DFT results

Within r2SCAN+rVV10, LiAcOI<sub>2</sub> [P4/nmm] is found to have a V/N of 28 Å³/atom.

CaMgPtGa<sub>2</sub> [Imm2] was studied in r2SCAN meta-GGA, where its magnitude of the Mg quadrupole coupling constant equals 4.95 MHz and its position of the highest-frequency peak in the magnesium NQR spectrum equals 1.39 MHz.

Within r2SCAN meta-GGA, ZrCd [P4/nmm] is found to have a Zr 4d PDOS at E<sub>F</sub> (states/eV/Zr atom) of 1.08 and a Cd 4d PDOS at E<sub>F</sub> (states/eV/Cd atom) of 0.007.

Within r2SCAN meta-GGA, CsRb<sub>2</sub>PaO<sub>4</sub> [C2/m] is found to have a magnitude of the Rb quadrupole coupling constant of 23.3 MHz, a position of the highest-frequency peak in the rubidium NQR spectrum of 12.5 MHz, an electric field gradient V<sub>zz</sub> at Pa of 58.6 ×10²¹ V/m² and an EFG asymmetry parameter η at the Pa site of 0.36.

Within r2SCAN+rVV10, Mg2BiBr [Cmcm] is found to have a hole DOS mass m<sub>dh</sub> of 0.81 m₀, a hole effective density of states (Nv) at 300 K of 1.8e+19 cm^-3 and an energy separation between the two highest valence bands of 0.52 eV.

Within r2SCAN meta-GGA, SnGe<sub>4</sub>Se<sub>5</sub> [C2/m] is found to have an ε<sub>1</sub> at 633 nm of 19 and an imaginary part of the dielectric constant at a wavelength of 633 nm of 58.

Sc<sub>5</sub>RhIr<sub>4</sub> [P4/mmm] was studied in r2SCAN meta-GGA, where its modulus of rigidity equals 75.6 GPa, its modulus of elasticity equals 198 GPa, its Poisson's ratio equals 0.31, its crystal density equals 11 g cm⁻³, its bulk modulus equals 175 GPa and its A<sub>U</sub> equals 0.07.

Within r2SCAN+rVV10, K3Tl4InBr8 [R-3m] is found to have an electric field gradient V<sub>zz</sub> at K of 0.045 ×10²¹ V/m², an EFG asymmetry parameter η at the K site of 0.69, a magnitude of the K quadrupole coupling constant of 0.066 MHz, a position of the highest-frequency peak in the potassium NQR spectrum of 0.036 MHz, an electric field gradient V<sub>zz</sub> at In of 0.182 ×10²¹ V/m² and an EFG asymmetry parameter η at the In site of 0.00.

Within r2SCAN meta-GGA, Li<sub>3</sub>Hg<sub>2</sub>PtO<sub>6</sub> [C2/m] is found to have a V/N of 12 Å³/atom.

Within r2SCAN+rVV10, La<sub>3</sub>YO [Pm-3m] is found to have a V/N of 28 Å³/atom.

K<sub>2</sub>SeF<sub>6</sub> [P-3m1] was studied in r2SCAN shifted to the HSE06 gap, where its RI at 589 nm (polarization ⊥ c) equals 1.67 and its refractive index n in the crystallographic c direction at λ = 589 nm equals 1.64.

K<sub>2</sub>FeP<sub>2</sub>S<sub>6</sub> [P2<sub>1</sub>/c] was studied in r2SCAN meta-GGA, where its antiferromagnetic transition temperature equals 11 K, its mean-field ordering temperature equals 27 K, its T<sub>CW</sub> equals -29 K, its total magnon bandwidth W<sub>mag</sub> equals 3.6 meV, its spin-wave velocity v<sub>sw</sub> (maximum) equals 3.1 km s⁻¹ and its lowest magnon velocity equals 0.61 km s⁻¹.

InS (indium monosulfide) [P6<sub>3</sub>/mmc] was studied in r2SCAN+rVV10, where its 11 component of the elastic stiffness tensor in Voigt notation equals 81.8 GPa, its 12 component of the elastic stiffness tensor in Voigt notation equals 28.4 GPa, its 13 component of the elastic stiffness tensor in Voigt notation equals 13.9 GPa, its 33 component of the elastic stiffness tensor in Voigt notation equals 36.9 GPa and its 44 component of the elastic stiffness tensor in Voigt notation equals 10.3 GPa.

Within r2SCAN+U+rVV10, CsKFe<sub>2</sub>Br<sub>8</sub> [P-1] is found to have an E(VB) − E(VB−1) in the spin channel of the valence-band maximum of 0.00 eV.

Within r2SCAN meta-GGA, Nb<sub>2</sub>Mn<sub>3</sub>Ru [P6<sub>3</sub>/mmc] is found to have a Nb 4d electron count per atom (filled states) of 4.3, an occupied Nb 4d band center relative to the Fermi level of -2.04 eV, a Mn 3d electron count per atom (filled states) of 5.6, an occupied Mn 3d band center relative to the Fermi level of -2.78 eV, a Ru 4d electron count per atom (filled states) of 7.4 and an occupied Ru 4d band center relative to the Fermi level of -2.89 eV.

Within r2SCAN meta-GGA, CaCuZnGe<sub>2</sub> [I-4m2] is found to have a CIE L* of 72, a CIE 1976 a* coordinate of 1, a colour coordinate b* of -5 and a CIELAB chroma C* of 6.